Computed values

We ran rev-vdW-DF2 on SiSb4S7 (space group P-3m1) (remark: doubtful: the gap is so narrow that the bands may be inverted) and found that its mh* (harmonic average over directions) is 0.352 m_e. We ran r2SCAN+rVV10 on GeBi2Te4 (space group R-3m) (-2.4% strain applied along the [11-20] axis) and found that its mh* (harmonic average over directions) is 0.174 m_e, its energy relative to the unstrained structure is 3.652 meV/atom and its uniaxial stress (+ tensile, − compressive) is -1.496 GPa. We ran PBEsol on ScIn2GaN4 (space group Cmmm) (remark: doubtful) and found that its mh* (harmonic average over directions) is 0.458 m_e. We ran r2SCAN on C26H8F4N4S2 (space group P2_1/c) (under 1.5 GPa pressure) and found that its mh* (harmonic average over directions) is 2.850 m_e. We ran rev-vdW-DF2 on NaHSe (space group P4/nmm) and found that its mh* (harmonic average over directions) is 1.113 m_e and its median ħω of optical transitions is 6.231 eV. When InSnCrCl6 (space group P3) (+1.5% shear deformation between [1-100] and [11-20]) is calculated with r2SCAN+rVV10, the mh* (harmonic average over directions) is 1.975 m_e, the maximum local spin moment is 2.770 Bohr magnetons, the energy relative to the unstrained structure is 0.262 meV/atom and the τ is 0.226 GPa. We ran r2SCAN on Cd5ZnSSe5 (space group P3m1) (-1% isotropic strain within the (0001) plane) and found that its mh* (harmonic average over directions) is 0.297 m_e, its energy relative to the unstrained structure is 1.717 meV/atom and its average in-plane stress (tensile positive) is -0.865 GPa. We ran r2SCAN+D4 on Cu5PO4Te (space group P4/nmm) and found that its mh* (harmonic average over directions) is 0.675 m_e. When NaLaIn2I6 (space group R3) (-1.5% strain applied along the [0001] axis) is calculated with PBEsol, the mh* (harmonic average over directions) is 1.181 m_e, the energy relative to the unstrained structure is 0.254 meV/atom and the uniaxial stress (+ tensile, − compressive) is -0.101 GPa. We ran r2SCAN+D3(BJ) on C10H10O4S2 (space group P-1) (under 4 GPa pressure) and found that its mh* (harmonic average over directions) is 1.153 m_e. We ran PBEsol on Na2UO4 (space group Pbam) and found that its mh* (harmonic average over directions) is 3.440 m_e. We ran LDA on SrPb2Te2Se (space group Immm) and found that its mh* (harmonic average over directions) is 0.193 m_e. We ran PBEsol on Hg2Be3S4Se (space group I-4m2) and found that its mh* (harmonic average over directions) is 0.334 m_e, its Voigt–Reuss–Hill shear modulus is 35.00 GPa, its E_VRH is 91.16 GPa, its elastic modulus C11 is 125.8 GPa and its elastic modulus C12 is 35.07 GPa. When Sn4Zn2Se5Te (space group P3m1) is calculated with LDA (remark: doubtful), the mh* (harmonic average over directions) is 0.336 m_e. We ran rVV10 on C8H4Cr2Se8P2 (space group Cmce) and found that its mh* (harmonic average over directions) is 0.849 m_e. When 1T-Gd2CCl2 is calculated with HISS (remark: doubtful), the mh* (harmonic average over directions) is 1.050 m_e. When CdZn4S2Se3 (space group Imm2) is calculated with PBEsol, the mh* (harmonic average over directions) is 0.274 m_e. We ran r2SCAN+D3(BJ) on C12H24N2S2 (space group P-1) (under 1.5 GPa pressure) and found that its mh* (harmonic average over directions) is 7.170 m_e. When Al2CO (space group R-3m) is calculated with MGGAC, the mh* (harmonic average over directions) is 0.637 m_e. When Zn2SnSiO6 (space group R3) (on the lattice of Zn2SnGeO6) is calculated with LDA (remark: doubtful), the mh* (harmonic average over directions) is 2.549 m_e. When CaSn2S3 (space group P-3m1) is calculated with OFR2, the mh* (harmonic average over directions) is 0.198 m_e. When K2PdF6 (space group Fm-3m) is calculated with SCAN+rVV10, the mh* (harmonic average over directions) is 4.491 m_e. We ran LDA+U on InNiGaF6 (space group P312) and found that its mh* (harmonic average over directions) is 1.385 m_e and its maximum local spin moment is 1.839 Bohr magnetons. When Sr2Hf2ZrO8 (space group C2/m) (in the unit cell of Ba2Hf2ZrO8) is calculated with r2SCAN, the mh* (harmonic average over directions) is 2.940 m_e.